Q: What does HSE give for a complex of N substituting for O and Mg substituting for Hf in monoclinic HfO2 (minimum-energy configuration at every charge state) (remark: a charge isn't stable at this strain; not checked against measurements)?
A: The E_form(ε_biax = -2%) − E_form(ε_biax = 0), (001) plane, q = +1, E_F = E_V is 190 meV.

Task: estimate the HSE result for Au in an interstitial position in GaN (minimum-energy configuration at every charge state) (remark: a charge isn't stable at this strain; not checked against measurements).
Answer: E_form(ε_biax = -2%) − E_form(ε_biax = 0), (001) plane, q = +2, E_F = E_V 1013 meV and strain-induced shift in formation energy for the lowest-energy defect orientation, uniaxial stress along [100], -1% strain, q = +2, E_F = E_VBM 199 meV